Computed values

Within r²SCAN, a Si dangling bond (backed by three Si, a centre of the Pb family) with added Cl near the interface of SiO2 layer on Si0.75Ge0.25(110) strained to match silicon in-plane (0.8 Å into the Si0.75Ge0.25 from interface 2) (remark: one site in one model; the site was built around H, so may be tight; a lower structure may be missing; not checked against measurements) is found to have a passivation reaction energy relative to Cl2 molecules, with the Fermi level at Si0.75Ge0.25 midgap (negative if exothermic) of -1.75 eV and a passivation reaction energy (negative if exothermic) from HCl, releasing 1/2 H2, Fermi level at mid-gap of Si0.75Ge0.25 of -0.78 eV.
Within r²SCAN, Cl added to a threefold-coordinated C atom (bonded to three Si) near the 4H-SiC(0001)–Al2O3 interface (1.0 Å into the 4H-SiC from interface 2, the C face, (000-1), of 4H-SiC against Al2O3) (remark: one site in one model; the site was built around H, so may be tight; a lower structure may be missing; includes a wider rearrangement of the stack; involves a charge that breaks a bond of the interface's own; not checked against measurements) is found to have a ΔE_r for passivation at E_F = (E_c + E_v)/2 of 4H-SiC (atoms exchanged with Cl2 molecules, negative = exothermic) of -2.44 eV and a passivation energy using HCl, liberating 1/2 H2, negative when exothermic, with E_F at gap centre of 4H-SiC of -1.47 eV.
V_O + Cl near the interface of a-SiO2 on a-InGaZnO4 (5.6 Å into the amorphous SiO2 from interface 1) was studied in HISS (remark: one site in one model; a lower state of another sort isn't counted; not checked against measurements), where its ΔE_pass relative to Cl2 molecules, E_F at mid-gap of a-InGaZnO4 (negative = exothermic) equals -1.38 eV and its passivation reaction energy with HCl as source and 1/2 H2 as by-product, E_F at mid-gap of amorphous InGaZnO4 (negative if exothermic) equals -0.36 eV.
the Ge dangling bond backed by Si_2Ge, with added Cl, in the interface region of SiO2 on a strain-relaxed Si0.25Ge0.75(001) substrate (0.9 Å into the Si0.25Ge0.75 from interface 1) was studied in HISS (remark: one site in one model; the site was built around H, so may be tight; a lower structure may be missing; not checked against measurements), where its passivation reaction energy relative to Cl2 molecules, with the Fermi level at Si0.25Ge0.75 midgap (negative if exothermic) equals -2.20 eV and its passivation reaction energy (negative if exothermic) from HCl, releasing 1/2 H2, Fermi level at mid-gap of Si0.25Ge0.75 equals -1.18 eV.
a Si dangling bond (backed by three O) with added Cl near the interface of SiO2 on Si0.5Ge0.5(001) strained to Si (3.2 Å into the amorphous SiO2 from interface 2) was studied in HSE (remark: one site in one model; the site was built around H, so may be tight; a lower structure may be missing; not checked against measurements), where its passivation reaction energy relative to Cl2 molecules, with the Fermi level at Si0.5Ge0.5 midgap (negative if exothermic) equals -3.62 eV and its passivation reaction energy (negative if exothermic) from HCl, releasing 1/2 H2, Fermi level at mid-gap of Si0.5Ge0.5 equals -2.64 eV.